Computed values

[r²SCAN+rVV10//rev-vdW-DF2] cyclo[C(CHCH2)CHCHCHCHCH](ads) + O(ads) → cyclo[C(CHCH)CHCHCHCHCH](ads) + OH(ads) on Mo(321) (remark: not checked against measurements): reaction energy (each species adsorbed separately) = 0.54 eV